Computed values

## Nb4WC2N3 (P3m1)
PBEsol results
bulk elastic modulus: 326 GPa

## Ba2Mg5Ag5 (Pmmm)
SevenNet-0 (machine-learned potential) results
bulk elastic modulus: 41 GPa

## Fe2PdNi (I4/mmm)
MACE-MPA-0 (machine-learned potential) results
bulk elastic modulus: 161 GPa

## HfTaNb (P3m1)
PBEsol results
bulk elastic modulus: 158 GPa

## Sn5CdTe3Se3 (P1)
PET-MAD-S 1.6 (machine-learned potential) results
bulk elastic modulus: 26 GPa

## Ti2Ru3Ga (P-3m1)
PBEsol results
bulk elastic modulus: 234 GPa

## RbAuS2 (P4/mbm)
PBEsol results
bulk elastic modulus: 26 GPa

## Li3AcP2 (P-3m1)
HISS results
bulk elastic modulus: 58 GPa

## Ag4SbSe4 (C2/m)
PBEsol results
bulk elastic modulus: 40 GPa

## Zr6C2N (P42/mnm)
PBEsol results
bulk elastic modulus: 172 GPa

## Mg2Cd3S3Te2 (R3m)
SevenNet-l3i5 (machine-learned potential) results
bulk elastic modulus: 43 GPa

## Pb3SnSSe3 (Cm)
PBEsol results
remark: doubtful: it relaxed to a cell whose proportions differ from the given one's by over 8%
bulk elastic modulus: 55 GPa

## Ru6Pt (C2/m)
PBEsol results
bulk elastic modulus: 335 GPa

## Fr3RbCu3Ag (Fmmm)
PBEsol results
bulk elastic modulus: 11 GPa

## Sr3Cu3Zn8 (Immm)
HSE06 results
bulk elastic modulus: 39 GPa

## Sc2ZrNiCu2AlGa2 (Amm2)
r2SCAN results
bulk elastic modulus: 119 GPa

## MgLa12In3 (P4/mmm)
PBEsol results
bulk elastic modulus: 40 GPa

## RbKPtTe2 (Imm2)
HSE06 results
bulk elastic modulus: 24 GPa

## Al3GaSb2As2 (Amm2)
PBEsol results
bulk elastic modulus: 56 GPa

## Tl2HgBr4 (C2/m)
AM05 results
remark: doubtful: it relaxed to a cell whose proportions differ from the given one's by over 8%
bulk elastic modulus: 11 GPa

## Al5As2P2Sb (Imm2)
PBEsol results
bulk elastic modulus: 73 GPa

## CaMg2Ir (Cmcm)
MACE-MPA-0 (machine-learned potential) results
bulk elastic modulus: 50 GPa

## Cu2CdSiS4 (I-42m)
PET-MAD-S 1.6 (machine-learned potential) results
bulk elastic modulus: 75 GPa

## BaGa3Al (I4mm)
MACE-MPA-0 (machine-learned potential) results
bulk elastic modulus: 48 GPa